Formula, Space group, Functional, Remark, Result
Co2Cu5Ni5, C2/m, HSE06, -, degree of spin polarisation around EF -17.21 %; maximum spin magnetic moment on a single atom 2.224 Bohr magnetons
CrP2Se6, R3, LDA, "doubtful: the average over energy may be far from the value at the Fermi level itself, and can even change the other way", degree of spin polarisation around EF 85.89 %